Simulation summary

formula & case & functional & remark & transition level above valence band of Si (+1/0) [eV] & transition level above valence band of Si (0/-1) [eV] \\
\hline
Pt on Si's site with added H near the interface of SiO2 on Si(001) (model 3) & 3.4 Å into the Si from interface 1 & HISS & one site in one model; the passivant doesn't stay bonded at the defect; not checked against measurements & 0.44 & 0.60 \\